Calculated properties

Te on Se's site in free-standing monolayer InSe
functional: dielectric-dependent range-separated hybrid r²SCAN
remark: the defect holds the carrier little better than the perfect sheet does; such values missed their lab check
transition level above valence band (+1/0): 0.20 eV
transition level below conduction band (+1/0): 2.98 eV
transition level relative to the vacuum level (+1/0): -6.75 eV

vacancy of S in free-standing monolayer MoS2 (2H) under 2% biaxial compression
functional: dielectric-dependent range-separated hybrid r²SCAN
remark: such values missed their lab check
transition level above valence band (0/-1): 2.14 eV
transition level below conduction band (0/-1): 0.87 eV
transition level relative to the vacuum level (0/-1): -4.43 eV

4H-SiC, Rh_i defect, μ_tot(q = +1) = 2 μB, μ_tot(q = 0) = 1 μB, q = +1 in a metastable atomic configuration
functional: hybrid DFT (HSE06)
transition level above valence band (+1/0): 0.84 eV
transition level below conduction band (+1/0): 2.30 eV

ferroelectric LiTaO3 (R3c), As on Ta's site
functional: r²SCAN with HSE06 band edges + a polaron self-interaction correction
remark: the host's gap is unsure; the carriers probably lie mostly on the host's atoms
transition level above valence band (+1/0): 1.20 eV
transition level below conduction band (+1/0): 4.24 eV

wurtzite BeO, P_i defect
functional: r²SCAN with HSE06 band edges
remark: a lower state may be missing; the guest may have taken a host atom's site; an unsure finite-size correction; the host's gap may be too narrow
transition level above valence band (+3/+1): 3.80 eV
transition level below conduction band (+3/+1): 5.77 eV
transition level above valence band (-1/-3): 6.97 eV
transition level below conduction band (-1/-3): 2.59 eV

C atom at an interstitial site inside a suspended 1T-SnS2 monolayer
functional: dielectric-dependent range-separated hybrid r²SCAN
remark: such values missed their lab check
transition level above valence band (+2/+1): 1.87 eV
transition level below conduction band (+2/+1): 1.71 eV
transition level relative to the vacuum level (+2/+1): -6.15 eV

monoclinic ZrO2 (P21/c), C_i defect
functional: r²SCAN with HSE06 band edges
remark: a lower state may be missing; a charge may not be stable; the host's gap may be too narrow
transition level above valence band (+2/+1): 3.45 eV
transition level below conduction band (+2/+1): 1.75 eV
transition level above valence band (+1/0): 3.54 eV
transition level below conduction band (+1/0): 1.67 eV

MgO (Fm-3m), C_O defect, most stable geometry for each charge state
functional: DD-r²SCAN
remark: not checked against measurements
transition level above valence band (0/-1): 5.03 eV
pressure coefficient of the transition level's height above the valence band (0/-1): 18 meV/GPa
pressure coefficient of the transition level's depth below the conduction band (0/-1): 47 meV/GPa

C-type Y2O3, La_Y defect, substitutional site 8a, coordination number 6 with O ligands, mean bond length at the site 2.28 Å
functional: hybrid DFT (HSE06)
remark: less sure for a partly filled d or f shell; the carriers may be the host's own; a charge may not be stable; the host's gap may be too narrow
transition level above valence band (0/-1): 5.33 eV
transition level below conduction band (0/-1): 0.32 eV

wurtzite InN (P63mc), F_i defect
functional: hybrid DFT (HSE06)
remark: an unsure finite-size correction; a lower state may be missing; may be too deep; a charge may not be stable; this method missed its lab check
transition level above valence band (0/-1): 0.11 eV
transition level below conduction band (0/-1): 0.57 eV

Mg substituting for W in free-standing monolayer 2H-WSe2
functional: hybrid DFT (HSE06)
remark: a charge is only barely stable; such values missed their lab check
transition level above valence band (-1/-2): 2.04 eV
transition level below conduction band (-1/-2): 0.04 eV
transition level relative to the vacuum level (-1/-2): -3.43 eV

β-Ga2O3, Pb_Ga defect, Wyckoff position 4i, 6-fold coordinated by O, average bond length 2.00 Å
functional: G0W0 from r²SCAN + r²SCAN relaxation energies
remark: spin-orbit coupling matters here, and is left out; a charge may not be stable; the host's gap may be too narrow; not converged with the cell's size; not checked against measurements
transition level above valence band (+1/0): 3.73 eV
transition level above valence band (0/-1): 3.60 eV

ZnInGaO4 (R3m), Cr_i defect
functional: DD-RSH-CAM
remark: a lower state may be missing; less sure for a partly filled d or f shell; the host's gap may be too wide; the guest may have taken a host atom's site; this method missed its lab check
transition level above valence band (+4/+3): 1.22 eV
transition level below conduction band (+4/+3): 3.25 eV

Ti adatom defect in free-standing monolayer WTe2 (2H phase)
functional: hybrid DFT (HSE06)
remark: the same atoms are lower as another defect; such values missed their lab check
transition level above valence band (+1/0): 0.22 eV
transition level below conduction band (+1/0): 1.31 eV
transition level relative to the vacuum level (+1/0): -4.78 eV

zinc-blende InP (F-43m), Si on P's site, in its lowest form at each charge
functional: DD-r²SCAN
transition level above valence band (0/-1): 0.22 eV
pressure coefficient of the transition level's height above the valence band (0/-1): -3 meV/GPa
pressure coefficient of the transition level's depth below the conduction band (0/-1): 90 meV/GPa
experiment: InP (F-43m): defect level above the valence band 0.03 eV (for Si, acceptor)

Zr on Mo's site beside a vacancy of Se in free-standing monolayer 2H-MoSe2
functional: dielectric-dependent range-separated hybrid r²SCAN
remark: such values missed their lab check
transition level above valence band (+1/0): 0.19 eV
transition level below conduction band (+1/0): 2.25 eV
transition level relative to the vacuum level (+1/0): -5.80 eV
transition level above valence band (0/-1): 1.00 eV
transition level below conduction band (0/-1): 1.43 eV
transition level relative to the vacuum level (0/-1): -4.98 eV